Calculated properties

[r2SCAN] orthorhombic YRuZn (Imma): imaginary part of the interband dielectric function at 0.5 eV = 61, imaginary part of the interband dielectric function at 0.75 eV = 40, imaginary part of the interband dielectric function at 1 eV = 34, imaginary part of the interband dielectric function at 1.25 eV = 30, imaginary part of the interband dielectric function at 1.5 eV = 28, imaginary part of the interband dielectric function at 2 eV = 22
[r2SCAN] orthorhombic Sc2ZrIr (Cmcm): imaginary part of the interband dielectric function at 3 eV = 11, imaginary part of the interband dielectric function at 5 eV = 8.2
[r2SCAN] tetragonal Sc2PtZn (P4/mmm): imaginary part of the interband dielectric function at 3 eV = 7.5, imaginary part of the interband dielectric function at 5 eV = 13
[r2SCAN] tetragonal Ca2RhZn3Ge4 (P-4m2): imaginary part of the interband dielectric function at 0.5 eV = 73, imaginary part of the interband dielectric function at 0.75 eV = 35, imaginary part of the interband dielectric function at 1 eV = 35, imaginary part of the interband dielectric function at 1.25 eV = 25, imaginary part of the interband dielectric function at 1.5 eV = 16, imaginary part of the interband dielectric function at 2 eV = 12